{"formula": "uncoated GaN(10-10) substrate", "case": "ordered monolayer of the sulfonic acid C6H6O3S (R-SO3H → RSO3* + H*, R = phenyl, H* on a surface anion), 2-molecule cell, 2.43 molecules/nm²", "xc": "r²SCAN+rVV10 on rev-vdW-DF2 geometries", "remark": "this kind of calculation missed its lab check; such changes were mostly too negative", "surface-dipole contribution to the work function change on coating (vacuum-level step, no band bending) [eV]": -0.56}